r2SCAN gives NaIBr<sub>2</sub> (C2/m) a relative permittivity ε<sub>r</sub> (electronic contribution, averaged over directions) of 3.604 and a mean long-wavelength refractive index of 1.898.

HLE16 gives In<sub>2</sub>Sr<sub>2</sub>O<sub>5</sub> (I-42m) a relative permittivity ε<sub>r</sub> (electronic contribution, averaged over directions) of 3.376, a mean long-wavelength refractive index of 1.837 and a signed birefringence (n<sub>ε</sub> − n<sub>ω</sub>) of 0.026.